DFT results

Crystal & System & Theory & Remark & log10 of the site-normalized net reaction rate in s⁻¹ at 150 °C, with competing channels neglected & log10 of the site-normalized net reaction rate in s⁻¹ at 250 °C, with competing channels neglected & log10 of the site-normalized net reaction rate in s⁻¹ at 350 °C, with competing channels neglected \\
\hline
bare C54-TiSi2(001) & reaction Hf(NMe2)4 → Hf(NMe2)3* + NMe2* (Hf(NMe2)4 = tetrakis(dimethylamido)hafnium) at a full inhibitor layer of (dimethylamino)trimethylsilane (bound by SiMe3(NMe2) → SiC3H9* + C2H6N*; 1.3 per nm²), less one molecule per cell,, 1.57 nm² cell, gas at 10 Pa & transition-state theory on optB88-vdW//r²SCAN+rVV10 & not checked against measurements; the product can fall back, so it assumes a further step that takes 1 s; the slab has a lower form; with estimated vibrations & -2.2 & -1.5 & -1.1 \\